Calculated properties

[r2SCAN meta-GGA] P3 Pd4 Zr3 [Pnma]: reflectivity at 450 nm = 50 %, reflectivity at 550 nm = 51 %, reflectivity at 633 nm = 51 %, reflectivity at 650 nm = 51 %
[r2SCAN meta-GGA] delta-Cu7In3: perceptual lightness L* = 86, CIE a* = -1, b* = 0.00, C* (CIELAB color) = 1
[r2SCAN meta-GGA] Er3Pt [Pnma]: Er-5d N(EF) per eV per Er atom = 0.96, Pt-5d N(EF) per eV per Pt atom = 0.14
[r2SCAN+rVV10] Cl6 Cu1 Ir1 Rb2 [P-3m1]: E_f = -1.37 eV per atom
[r2SCAN meta-GGA] Bi2 Mo1 Ti6 [P-62m]: Bi 6p orbital occupancy per atom = 3.8, occupied Bi 6p band center relative to the Fermi level = -3.76 eV
[r2SCAN meta-GGA] Ca4 Cu1 Rh1 [C2/c]: Re(ε) at 633 nm = -7.1, ε″(633 nm) = 9.6
[r2SCAN+U+rVV10] Ag1 Br6 V2 [P-31m]: mean Bader atomic volume of silver = 20.0 Å3, mean Bader atomic volume of vanadium = 11.1 Å3, mean Bader atomic volume of bromine = 31.6 Å3
[r2SCAN meta-GGA] In1 Mg2 Rh4 Ti1 [P4/mmm]: perceptual lightness L* = 78, CIE a* = -1, b* = 1, C* (CIELAB color) = 2
[r2SCAN meta-GGA] Ba1 La4 [I4/mmm]: electronic DOS at the Fermi energy = 1.07 per eV per atom
[r2SCAN meta-GGA] K2 O12 Ta1 Te3 [R-3m]: resistivity–mean free path product along the worst axis = 58.4 ×10⁻¹⁶ Ω m²
[r2SCAN+rVV10] ilmenite-type TiSnO3 [R-3], 119Sn Mössbauer spectrum: isomeric shift of Sn referred to CaSnO3 or SnO2 = 2.88 mm/s, Sn quadrupole splitting = 1.71 mm/s, tin electric field gradient (Vzz) = -20.7 ×10²¹ V/m², asymmetry parameter of the electric field gradient at Sn = 0.00
[r2SCAN meta-GGA] Au4 Fr3 [Cmcm]: Au-5d N(EF) per eV per Au atom = 0.033